Simulation summary

At the r2SCAN level, WFeIr2 (Pmmm, no. 47) shows a magnetization M of 0.71 μB/atom.

At the r²SCAN+rVV10 level, C4H8B8N2 (C2/c, no. 15) shows a number of electrons in occupied 2p states per N atom of 3.4 and an occupied N 2p band center relative to the valence band maximum of -1.28 eV.

According to r2SCAN, Cu4ZnIn (F-43m) has an ε1 at 633 nm of -14 and an ε″(633 nm) of 17.

According to r2SCAN, Ag2Au5Ge2 (P-1) has an average volume per atom of 18.2 Å³ per atom.

According to r2SCAN, LaCo5 (Imma, no. 74) has a minimum Co–Co interatomic distance of 2.38 angstrom and a minimum La–Co interatomic distance of 2.84 angstrom.

At the r2SCAN level, NbV3Pd12 (P4/mmm, no. 123) shows a minimum V–Pd interatomic distance of 2.67 angstrom, a minimum Nb–Pd interatomic distance of 2.75 angstrom and a minimum Pd–Pd interatomic distance of 2.75 angstrom.

According to r2SCAN, SrPd3Cu2 (P6/mmm, no. 191) has an intensity reflection coefficient at 450 nm of 58 %, an intensity reflection coefficient at 550 nm of 58 %, an intensity reflection coefficient at 633 nm of 60 % and an intensity reflection coefficient at 650 nm of 60 %.

According to r²SCAN+rVV10, AgGaTeSe (I212121) has an avg. Bader vol. (Ag) of 23.9 Å^3, an avg. Bader vol. (Ga) of 16.3 Å^3, an avg. Bader vol. (Te) of 37.7 Å^3 and an avg. Bader vol. (Se) of 30.9 Å^3.